First-principles data

crystal & case & functional & remark & quadrupole coupling C_Q of ⁶⁷Zn [MHz] & field-gradient asymmetry η \\
\hline
low-density a-InGaZnO$_{4}$ (ρ = 5.53 g/cm³) & Zn atom (bonded to 3 O; to 4 O without the defect; 2.94 Å from the defect) at interstitial H (charge -1; as a hydroxyl; nearest metals Ga at 2.3 Å, Zn at 2.6 Å, In at 2.8 Å, In at 2.8 Å and Zn at 2.9 Å) & r²SCAN & such values missed their lab check; a learned potential made the glass; it may ionize in a larger cell; metals trap two of the electrons, and in HSE06 such forms are almost never as stable as charge +1; includes a lasting rearrangement of the glass & 58.6 & 0.18 \\